Simulation summary

compound	symmetry	case	functional	remark	result
IrNi<sub>2</sub> (001) surface	I4/mmm, tetragonal	20.6 Å film	rVV10	-	workfunction 5.12 eV
BiRhBr6	-	neutral Bi vacancy in a sheet, 32-atom cell	hybrid DFT (HSE06)	-	VBM depth below vacuum 7.24 eV
MgHf<sub>5</sub>Ir<sub>6</sub> (001) surface	Immm, orthorhombic	19.6 Å film	hybrid DFT (HSE06)	doubtful: it includes the strain energy of another functional's geometry	γ<sub>surf</sub> 2.19 J m-2
SnSi<sub>3</sub>C	Imm2, orthorhombic	-	HISS	-	density of electronic states g(E) within roughly 0.4 eV on either side of the Fermi level 0.022 states/eV per atom
MgCu<sub>2</sub>Zn<sub>4</sub>	I4/mmm, tetragonal	Mn<sub>Mg</sub> center, 1 in 4	DFT (r2SCAN)	-	cell parameter a 6.334 angstrom; c lattice constant 4.903 angstrom; ⟨d⟩ from the doped site to its 20 NNs 3.093 angstrom; change in average atomic volume -1.052 %
MgCd<sub>3</sub>S<sub>4</sub>	P-4m2, tetragonal	-	DD-RSH-CAM	-	calculated widest gap in the density of states around E<sub>F</sub> 3.038 eV; calculated E<sub>gap</sub> (HOMO-LUMO) 3.038 eV
Co<sub>2</sub>NiAl (100) surface	I-4m2, tetragonal	5.4 Å film	hybrid DFT (HSE06)	-	net magnetization 0.96 μ_B/atom
BSi<sub>2</sub>P (110) surface	I-42d, tetragonal	5.3 Å film	DFT (r2SCAN)	-	calculated band gap 0.00 eV
HfTaSe<sub>2</sub>Te<sub>2</sub>	P-1, triclinic	neutral v<sub>Te</sub> center (next to 1 Hf and 2 Ta), 24-atom cell	vdW-DF-cx	-	density of electronic states g(E) within roughly 0.4 eV on either side of the Fermi level 0.454 states/eV per atom
LaIrCoSi<sub>2</sub>	I-4m2, tetragonal	Ni<sub>Co</sub> center, 1 in 5	DFT (r2SCAN)	-	density of electronic states g(E) within roughly 0.4 eV on either side of the Fermi level 0.530 states/eV per atom
Ga<sub>2</sub>Al<sub>6</sub>N<sub>5</sub>P<sub>3</sub>	Cm, monoclinic	Sn<sub>P</sub> center (site 1 of 3), 1 in 9	r²SCAN-L	-	density of electronic states g(E) within roughly 0.4 eV on either side of the Fermi level 0.118 states/eV per atom
NbCo<sub>4</sub>Al<sub>5</sub>	P4/mmm, tetragonal	neutral v<sub>Nb</sub> center, 40-atom cell	DFT (r2SCAN)	-	average outward relaxation of the first-neighbor shell around the defect -0.049 angstrom; maximum change in position of a host atom 0.074 angstrom
Ba<sub>2</sub>SrS<sub>3</sub>	Immm, orthorhombic	-	vdW-DF3-opt2	-	calculated band gap 2.12 eV
TiIr2Al8	Immm	Pb substituting for Al (next to 7 Al, 3 Ir and 1 Ti), 4.17% Pb	DFT (r2SCAN)	-	cell parameter a 3.972 angstrom; cell parameter along the b axis 7.597 angstrom; c lattice constant 11.41 angstrom; ⟨d⟩ from the doped site to its 11 NNs 2.878 angstrom; change in average atomic volume 2.043 %
In<sub>2</sub>Al<sub>6</sub>P<sub>5</sub>As<sub>3</sub>	P3m1, trigonal	neutral v<sub>P</sub> center (site 1 of 5), 48-atom cell	hybrid DFT (HSE06)	doubtful	cell spin magnetic moment 1 μB
Pb<sub>2</sub>SnS<sub>3</sub> (100) surface	Imm2, orthorhombic	8.3 Å film	SCAN	-	VBM depth below vacuum 4.75 eV
AgCuZn<sub>2</sub> (11-20) surface	R-3m, rhombohedral	4.1 Å film	DFT (r2SCAN)	doubtful: it includes the strain energy of another functional's geometry	γ<sub>surf</sub> 1.18 J m-2
MnIrPtGa	I-4m2, tetragonal	neutral Pt<sub>Ga</sub> center, 32-atom cell, from the pure elements	DFT-PBEsol	-	ΔE<sub>f</sub> 0.95 eV
tin arsenide (SnAs)	P6<sub>3</sub>/mmc, hexagonal	(10-10) facet, 13.7 Å film	DFT-PBEsol	-	workfunction 4.80 eV
SnGe<sub>7</sub>SeTe<sub>7</sub>	P1, triclinic	neutral v<sub>Te</sub> center (site 2 of 7), 32-atom cell	DFT-PBEsol	doubtful: a label or description may not fit the structure that was computed	average outward relaxation of the first-neighbor shell around the defect -0.571 angstrom
In<sub>4</sub>Ga<sub>4</sub>P<sub>3</sub>As<sub>5</sub>	P3m1, trigonal	Se<sub>P</sub> center (next to 3 Ga and 1 In), 1 in 9	DFT (r2SCAN)	-	cell parameter a 4.120 angstrom; c lattice constant 27.06 angstrom; ⟨d⟩ from the doped site to its 4 NNs 2.684 angstrom; change in average atomic volume 1.147 %
ScVP<sub>2</sub>O<sub>8</sub>	C2/m, monoclinic	neutral Va<sub>O</sub> center (site 2 of 3), 36-atom cell	r²SCAN+D3(BJ)	-	cell spin magnetic moment 6 μB; maximum atom-resolved spin moment 1.623 μB
Ba<sub>6</sub>Au<sub>3</sub>SbAs<sub>2</sub>	Immm, orthorhombic	-	DFT (r2SCAN)	-	heat of formation -1.13 eV atom⁻¹
BaH2Cu3V2O10	C2/m	neutral V-on-Cu antisite (2-fold site), 36-atom cell	r²SCAN+D3(BJ)-ATM	not the ground state; doubtful: differences from other cells or methods may come from unequal k-meshes, smearings or other settings	maximum atom-resolved spin moment 1.571 μB
TaTi<sub>3</sub>C<sub>4</sub>	Cmmm, orthorhombic	neutral v<sub>Ti</sub> center (site 1 of 2), 32-atom cell	HISS	-	density of electronic states g(E) within roughly 0.4 eV on either side of the Fermi level 0.154 states/eV per atom
Hf2TiO6	P42/mnm	-	r²SCAN+D3(BJ)	-	calculated band gap 3.09 eV
SrScSb	P4/nmm	neutral Sr interstitial, 24-atom cell	DFT (r2SCAN)	-	maximum change in position of a host atom 0.329 angstrom
Pt<sub>3</sub>AuSb<sub>8</sub>	R-3, rhombohedral	Si<sub>Sb</sub> center (next to 1 Au, 2 Pt and 1 Sb), 1 in 16	OFR2	doubtful: it includes the strain energy of another functional's geometry	substitution energy E<sub>sub</sub> 0.24 eV
Cu2Te	C2/m	neutral Te vacancy, 24-atom cell	mBEEF	-	density of electronic states g(E) within roughly 0.4 eV on either side of the Fermi level 0.274 states/eV per atom
Hf<sub>2</sub>ZrFe<sub>6</sub>Al<sub>3</sub>	Immm, orthorhombic	-	MACE-MPA-0 (machine-learned potential)	-	B<sub>0</sub> 152 GPa
La<sub>5</sub>Zn<sub>2</sub>Sn	I4/mcm, tetragonal	Cu<sub>Zn</sub> center, 1 in 8	hybrid DFT (HSE06)	-	substitution energy E<sub>sub</sub> 0.35 eV
SrRhAs (001) surface	P2<sub>1</sub>3, cubic	6.5 Å film	r²SCAN+SOC	-	γ<sub>surf</sub> 1.06 J m-2